PBEsol predicts that the (10-10) surface of trigonal La<sub>3</sub>Bi<sub>2</sub>Se in P-3m1, No. 164 (7.8 Å thick) has a mean nearest-neighbour (NN) spacing of 3.040 Å, a height difference between the highest and lowest nuclei in the film of 6.509 Å and a shortest nearest-neighbor distance of 2.830 Å. HSE06 gives tetragonal YScIn<sub>2</sub>N<sub>4</sub> in P4mm, No. 99 a V/N of 12.8 Å^3/atom. r2SCAN predicts that the (001) surface of tetragonal CaCoF<sub>4</sub> in I4<sub>1</sub>/a, No. 88 (10.9 Å thick) has a largest local magnetic moment (spin contribution) of 2.638 Bohr magnetons. PET-OMat-S (machine-learned potential) predicts that orthorhombic TaRu in Cmmm, No. 65 has a heat of formation of -0.31 eV/atom.